Calculated properties

Within HSE06 on r2SCAN geometries, substitutional Ta on the Si site at the C core of the basal 90° Shockley partial dislocation in SiC (silicon carbide) (space group P63mc, #186) (4H polytype, Burgers vector 1/3⟨1-100⟩, line along ⟨11-20⟩, glide plane (0001), core structure: glide set, with the single-period reconstruction, one defect per 12.3 Å of line) (remark: the same calculation in r2SCAN missed its lab check in Si) is found to have a dislocation binding energy with the Fermi level at the middle of the band gap, positive if attractive, defect charge +1 in the bulk and 0 at the dislocation core of 1.38 eV, a segregation energy to the dislocation for charge state +1, sign chosen so that positive means attraction of 1.37 eV and a segregation energy to the dislocation for charge state 0, sign chosen so that positive means attraction of 2.33 eV.

A surface Al atom (bonded to 3 O, and to Cl of the adsorbate; 0.2 Å below the adsorbate-free surface's top heavy atom) beside intact adsorbed BCl3 on clean a-Al2O3 slab (coverage 0.90 per nm²) was studied in PBEsol ΔSCF on r2SCAN+rVV10 geometries (remark: its lab check passed, but had no case like this; one small patch, and a learned potential made the glass; its calibration, in a metal, may not carry over; at best metastable, as a reacted form is lower; a bond of the surface opens), where its BE(Al 2p3/2) relative to E_vac of the surface prior to adsorption (single-line experimental calibration) equals 79.30 eV.

Within HSE06 on r2SCAN geometries, an extra W atom in organosilicate glass (SiCOH) with one methyl group to three Si (mean over cells' lowest sites) (remark: not checked against measurements; the glass is a bond-switching model) is found to have a (2+/+) double donor level above the valence band of 2.47 eV and a (+/0) donor level above the valence band of 3.34 eV.

N interstitial near the SiO2/Si3N4 interface (1.1 Å into the amorphous SiO2 from interface 2, bonded to 1 N + 1 Si at charge +1, bonded to 3 Si at charge -3) was studied in HSE06 hybrid DFT (remark: one site in one model; the defect moves or rebonds away from this site), where its net spin moment, q = -3 equals 0.00 μB, its nearest-neighbor distance of the N atom, to Si, charge state -3 equals 1.670 Å and its q_IAO(N), charge state -3 equals -1.17 e.

The Al(i) defect in InAs (indium arsenide) (charge +3, no free-carrier scattering, 1e20 defects/cm³) was studied in HSE06 (partly with r2SCAN force constants) + T-matrix and Boltzmann transport (remark: the same calculation in r2SCAN missed its lab check on dopants that give free carriers; the defect's scattering is probably a little low), where its loss of lattice thermal conductivity (LTC) at 300 K equals 45 % and its increase in inverse thermal conductivity at 300 K equals 31 m K/kW.

Within LAK on r2SCAN geometries, P-site-doped BP (F-43m) with 6.7×10²⁰ Te atoms per cm³ (1.56% of that sublattice) (periodic array of neutral dopants, at the undoped r2SCAN lattice, no spin-orbit coupling) (remark: not checked against measurements) is found to have a number of free electrons donated by each dopant atom of 1.

Within r2SCAN+rVV10, the reaction HF(g) → HF(surface, split or whole) on tetragonal SrTiO3(001), SrO-ended, hydroxylated and restructured, bearing OH bridged between two Sr as well as lattice OH, with 5.0 HF nm⁻² adsorbed (1.21 nm² cell) (remark: not checked against measurements; a rebuilt layer, which a real surface needn't reach) is found to have a mean energy change of the reaction on going from zero to this coverage of -1.71 eV and a coverage-averaged reaction energy, 3.3 nm⁻² → this coverage of -1.58 eV.

Within r2SCAN meta-GGA, CoAl (cobalt aluminide) (space group Pm-3m, #221) (in tension along [221], other stresses relaxed) (remark: run without spin, though a magnetic state lies lower at the highest stress) is found to have an E_strain at tensile strain ε = 1% of 1.2 meV atom⁻¹, an E_strain at tensile strain ε = 2.5% of 7.5 meV atom⁻¹, an E_strain at tensile strain ε = 5% of 28.4 meV atom⁻¹, an E_strain at tensile strain ε = 7.5% of 60.2 meV atom⁻¹, an E_strain at tensile strain ε = 10% of 100.2 meV atom⁻¹ and an E_strain at tensile strain ε = 12.5% of 146.5 meV atom⁻¹.

Within binary-encounter-Bethe (BEB) theory on G0W0 levels//ωB97X-D3(BJ), gaseous TiCl3Br (name: bromotrichlorotitanium) (remark: not checked against measurements) is found to have an ionization rate constant Kiz for Maxwellian electrons at Te = 2 eV of 3.1e-16 m³/s, an ionization rate constant Kiz for Maxwellian electrons at Te = 3 eV of 3.1e-15 m³/s, an ionization rate constant Kiz for Maxwellian electrons at Te = 5 eV of 2.3e-14 m³/s and an ionization rate constant Kiz for Maxwellian electrons at Te = 10 eV of 1.2e-13 m³/s.

A Ga atom (bonded to 4 O; 3.43 Å from the defect) at an O vacancy (charge +2; the missing O was bonded to 1 Ga and 2 Zn; nearest metals Zn at 2.3 Å, Zn at 2.6 Å, Ga at 2.9 Å, Zn at 3.1 Å and Zn at 3.1 Å) in amorphous Ga-Zn oxide (Ga:Zn = 1:2) was studied in HSE06 on r2SCAN geometries (remark: such values missed their lab check; a learned potential made the glass; the sign means little, as η is near 1), where its NQCC C_Q for Ga-71 equals -21.5 MHz.

An H atom (neighbours In at 1.80 Å (which has 4 O), Zn at 2.02 Å (4 O), Zn at 2.21 Å (4 O); nearest O at 2.39 and 2.64 Å) at an O vacancy with one H 3.7 Å away (charge +1; as H on metal; the missing O was bonded to 3 In and 2 Zn; the metals nearest to the vacant site are Zn at 2.2 Å, In at 2.2 Å, In at 2.3 Å, In at 2.5 Å and Zn at 2.5 Å) in a-InGaZnO (In:Ga:Zn = 2:1:3) was studied in LAK on r2SCAN geometries (remark: such values missed their lab check, which had only other elements; a learned potential made the glass), where its C_Q(²H) equals 0.057 MHz and its asymmetry ηQ of the quadrupole coupling tensor equals 0.26.

Within ωB97M-V//ωB97X-D3(BJ), the gas-phase dissociative electron attachment e⁻ + SeH(OSiMe3) → Se(OSiMe3)⁻ + H (remark: not checked against measurements) is found to have a thermodynamic threshold energy at 0 K of 0.92 eV.

MoBr4-then-SiH2I2 thermal ALD of MoSi2 on Mo/Si-terminated tetragonal MoSi2 (110) (doses: 10 Pa for 2 s then 100 Pa for 10 s, with 5 s purges) was studied in a mean-field microkinetic model on rev-vdW-DF2 (worse than guessing on published processes) (remark: this model missed its lab check; growth from the precursor alone may be false; some by-products' volatility is assumed; by-products leave only because the model's crowding weakens their binding; self-limited growth; the amount may depend on the film's assumed reach; the outcome rests on a by-product's vapour pressure, which is very unsure), where its net per-cycle Mo growth at 400 °C equals 17 atoms/nm² and its net per-cycle Si growth at 400 °C equals 34 atoms/nm².

A Ga atom (with a share of the trapped electrons; neighbours O at 1.84, 1.94, 2.06 and 2.21 Å; nearest metal In at 2.69 Å; 1.7 Å from the defect) at an O vacancy holding one H (charge -1; as H on metal; the missing O was bonded to 3 In and 1 Ga; nearest metals Ga at 1.7 Å, In at 2.0 Å, In at 2.4 Å, In at 2.7 Å and In at 2.9 Å) in non-crystalline In-Ga oxide of metal composition In:Ga = 1:1 was studied in LAK ΔSCF on r2SCAN geometries (remark: not checked against measurements; a learned potential made the glass; the structure isn't a minimum in HSE06; it may ionize in a larger cell; metals trap two of the electrons, and in HSE06 such forms are almost never as stable as charge +1; without the cell's charged background, about 0.2 eV higher per unit of positive charge), where its core-electron binding energy shift ΔCEBE of Ga 2p from the Ga mean in the defect-free film equals -1.08 eV.

Within harmonic transition-state theory on optB88-vdW//rev-vdW-DF2, SiI3CH3(a) → CH3(a) + SiI3(a) at the Si-terminated Mo5Si3(110) surface (remark: the same calculation in rev-vdW-DF2 missed its lab check on barriers; only an estimate, as no saddle converged) is found to have a log10 k_fwd (s⁻¹) at 200 °C of 7.2, a log10 k_fwd (s⁻¹) at 300 °C of 8.1, a log10 k_fwd (s⁻¹) at 400 °C of 8.7, a log10 of the reverse rate constant in s⁻¹ at 300 °C, per site at unit coverages of 0.1 and a log10 of the reactive sticking coefficient at 300 °C of -1.7.

Within LAK on r2SCAN geometries, an O atom (bonded to 3 In; 2.61 Å from the defect) at an O vacancy with one H 2.3 Å away (charge -1; as H on metal; the missing O was bonded to 3 In and 1 Ga; the metals nearest to the vacant site are Ga at 1.8 Å, In at 2.1 Å, In at 2.3 Å, In at 2.7 Å and Zn at 3.0 Å) in a-InGaZnO (In:Ga:Zn = 3:1:2) (remark: such values missed their lab check; a learned potential made the glass; the structure isn't a minimum in HSE06; it may ionize in a larger cell; metals trap two of the electrons, and in HSE06 such forms are almost never as stable as charge +1) is found to have a ¹⁷O quadrupole coupling constant (C_Q) of 3.57 MHz.